First-principles data

formula & symmetry & theory & result \\
\hline
B4 Co2 Ti1 & Immm, no. 71 & r2SCAN meta-GGA & V/N 8.0 Å³/atom \\
Bi2 Ca2 In1 & P6$_3$/mmc, no. 194 & r²SCAN+rVV10 & N_3d(E$_F$) of Ca in states/(eV·Ca atom) 0.22; N_5s(E$_F$) of In in states/(eV·In atom) 0.26; N_5p(E$_F$) of In in states/(eV·In atom) 0.26; N_6s(E$_F$) of Bi in states/(eV·Bi atom) 0.043; N_6p(E$_F$) of Bi in states/(eV·Bi atom) 0.51 \\
IrTa(PO4)3 & P1 & HSE06 hybrid DFT & calculated band gap E$_g$ 1.67 eV \\
Ba1 Ge1 Sb1 & P$\bar{6}$m2, no. 187 & r²SCAN+rVV10 & C$_{11}$ 59.8 GPa; C$_{12}$ 53.2 GPa; C$_{13}$ 20.8 GPa; C$_{33}$ 55.6 GPa; C$_{44}$ 20.9 GPa \\
B1 Ir2 Zn1 & Cmcm, no. 63 & r2SCAN meta-GGA & density of states at the Fermi energy 0.32 per eV per atom \\
Cu10 S13 Te4 & Cm, no. 8 & r2SCAN meta-GGA & distance to the convex hull 19 meV per atom; cohesion energy 3.40 eV per atom; crystallographic density D$_x$ 4.76 g/cm³; formation energy E$_f$ calculated with spin–orbit coupling (SOC) -0.194 eV per atom \\
Ag3 F8 Na3 Zn1 & R$\bar{3}$m, no. 166 & r2SCAN meta-GGA & m* of holes parallel to the (001) plane 20 mₑ; hole effective mass along [001] 8.1 mₑ \\
F8 Fr2 Zn3 & C2/m, no. 12 & r²SCAN shifted to the HSE06 gap & RI at 589 nm (almost normal to the bc plane) 1.50; RI at 589 nm (5° from the c axis) 1.52; refractive index n along [010] at λ = 589 nm 1.52 \\
Ga1 Mg1 Ni1 & Imma, no. 74 & r2SCAN meta-GGA & product of resistivity and electron mean free path along the least favourable axis 24.9 ×10⁻¹⁶ Ω m² \\
η-Ta$_2$N$_3$ & - & HSE06 hybrid DFT & calculated band-gap energy (incl. SOC) 0.00 eV \\
Cr1 S3 Si1 & R$\bar{3}$, no. 148 & r²SCAN+rVV10 & spacing between the uppermost valence band and the next one of like spin 0.34 eV \\
As4 Ca2 Ni3 Sc1 & P$\bar{4}$m2, no. 115 & r2SCAN meta-GGA & spectral reflectance R(λ) at 450 nm 36 %; spectral reflectance R(λ) at 550 nm 37 %; spectral reflectance R(λ) at 633 nm 40 %; spectral reflectance R(λ) at 650 nm 40 % \\